## InAs(110) on a cubic ZnS(110) substrate
r2SCAN+rVV10 with HSE06 band edges results
valence band offset ΔE_v (positive if lower in ZnS): 1.41 eV
conduction band offset ΔE_c (positive if lower in ZnS): -1.70 eV

## Fm-3m Li2O(111) on Pbcn MgNb2O6(100)
r2SCAN+rVV10 with HSE06 band edges results
valence band offset ΔE_v (positive if lower in MgNb₂O₆): 1.54 eV
conduction band offset ΔE_c (positive if lower in MgNb₂O₆): 3.03 eV

## AgAlTe₂(103) on an AgGaTe₂(103) substrate, coincidence cell 3
HSE06 results
remark: not checked against measurements
valence band offset ΔE_v (positive if lower in AgGaTe₂): -0.25 eV
conduction band offset ΔE_c (positive if lower in AgGaTe₂): 0.64 eV

## CdSnAs₂(110) on an AlSb(110) substrate
r2SCAN+rVV10 results
remark: not checked against measurements
valence band offset ΔE_v (positive if lower in AlSb): -0.20 eV
conduction band offset ΔE_c (positive if lower in AlSb): -1.45 eV

## InGaAs₂(001) [zincblende (100)] on a CuBr(100) substrate, coincidence cell 2
r2SCAN+rVV10 with HSE06 band edges results
remark: not checked against measurements
valence band offset ΔE_v (positive if lower in CuBr): 0.29 eV
conduction band offset ΔE_c (positive if lower in CuBr): -1.33 eV

## Pn-3m Cu2O(110) on F-43m InAs(110)
r2SCAN+rVV10 with HSE06 band edges results
valence band offset ΔE_v (positive if lower in InAs): -0.31 eV
conduction band offset ΔE_c (positive if lower in InAs): 1.35 eV

## Na₂PtO₂(010) on a ThOTe(001) substrate
r2SCAN+rVV10 with HSE06 band edges results
valence band offset ΔE_v (positive if lower in ThOTe): -0.04 eV
conduction band offset ΔE_c (positive if lower in ThOTe): 2.61 eV

## Nd₂O₂Te(102) on a SiS₂(010) substrate
r2SCAN+rVV10 with HSE06 band edges results
remark: 4f levels left out
valence band offset ΔE_v (positive if lower in SiS₂): 2.96 eV
conduction band offset ΔE_c (positive if lower in SiS₂): 1.26 eV